Computed values

formula & symmetry & theory & result \\
\hline
BiSc6Te5 & C2/m & r2SCAN+rVV10 & crystal elongation from the Wulff construction 1; equilibrium morphology flatness 1.002; area-averaged γ of the equilibrium crystal shape (ECS) 0.58 J m-2; formation energy of a 5 nm nanoparticle -1.085 eV atom⁻¹; sphericity (Wulff construction) 0.81 \\
K2PdS2 & Immm & r2SCAN+rVV10 & crystal elongation from the Wulff construction 1.654; equilibrium morphology flatness 1.18; relative area of the most exposed facet family in the Wulff construction 50 %; area-averaged γ of the equilibrium crystal shape (ECS) 0.54 J m-2; formation energy of a 5 nm nanoparticle -0.977 eV atom⁻¹; sphericity (Wulff construction) 0.88 \\